DFT results

PET-MAD-S 1.6 (machine-learned potential) gives Ga4Pt3PdLa3 (space group Imm2) a formation energy of -1.0 eV/atom.
HSE06 hybrid DFT gives the (11-20) surface of Hf4AuZnN2 (space group P-6m2) (6.4 Å film) a computed energy gap of 0.0 eV.
DFT-LDA predicts that the CaK2Br4(100) surface (space group C2/m) (6.1 Å film) has an electron affinity (EA) of 2.0 eV.
r²SCAN+D3(BJ)-ATM predicts that C substituting for N (5-fold site) in Ca2NbN3 (space group Cmc21) (8.33% C) has a computed largest gap near EF of 1.713 eV and a computed energy separation between the highest filled and lowest empty states of 0.814 eV.
DFT (PBEsol) predicts that W substituting for Ti (site 1 of 3) in HfTi3C2As2 (space group P3m1) (1 in 12) has a substitutional energy of 1.1 eV.
DFT (PBEsol) gives RbO4Br (space group Pnma) a Debye temperature from elastic constants of 169.3 K.
r2SCAN meta-GGA gives a Cd atom occupying a Mg lattice site (6-fold site) in majindeite (Mo3Mg2O8) (1 in 4) (remark: doubtful: a label or description may not fit the structure that was computed) a substitutional energy of 3.4 eV.
HSE06 hybrid DFT predicts that the Pd10Mn(001) surface (space group C2/m) (11.8 Å film) has a net magnetic moment μ of 0.8 μB/atom.
r2SCAN meta-GGA gives Ba2LaRuO6 (space group Fm-3m) (remark: not the ground state) a formation energy of -2.6 eV/atom.
r2SCAN meta-GGA predicts that NiTaSi (space group Pnma) has a formation energy of -0.7 eV/atom.
TM gives the Al4Mo(100) surface (space group I4/m) (16.4 Å film) an average DOS within approximately ±0.2 eV of the Fermi level of 0.534 states/eV per atom.
r2SCAN meta-GGA gives ZrBi2SrO6 (space group R3) a volume of 16 Å^3/atom.
r²SCAN+SOC predicts that a Ge atom occupying an As lattice site in Sc3AsS2 (space group C2/m) (1 in 5) has an average DOS within approximately ±0.4 eV of the Fermi level of 0.425 states/eV per atom.
r²SCAN+rVV10 gives the CoTiAs(010) surface (space group Pnma) (7.3 Å film) a computed energy gap of 0.0 eV.
r²SCAN+SOC predicts that FeCrVSi (space group F-43m) (remark: doubtful) has an average DOS within approximately ±0.2 eV of the Fermi level of 0.504 states/eV per atom, a largest single-site spin moment (m_max) of 1.134 Bohr magnetons and a magnitude of the largest atomic orbital magnetic moment of 0.023 Bohr magnetons.
r2SCAN meta-GGA predicts that RuSrSi2 (space group P21/m) has a min. internuclear distance of 2.359 Å.